r2SCAN+rVV10 run on CoMnI (F-43m, No. 216) finished: maximum local magnetic moment = 3.80 Bohr magnetons, saturation magnetisation μ_0M_s = 1.13 T, abs(P(EF)) = 76 %, magnetic energy difference ΔE = E_other − EFM (lowest-energy other order) = 84 meV per magnetic atom